Simulation summary

Crystal; Symmetry; Method; Volume [Å³/atom]
Ag1 Bi1 Cs2; Cmcm; PET-MAD-S 1.6 (machine-learned potential); 43.9